AgBiOSe [P4/nmm] by SevenNet-l3i5 (machine-learned potential) => E_form -0.6 eV/atom
trigonal TiMn₂Se₆ [No. 164] by rev-vdW-DF2 => E_form -0.7 eV/atom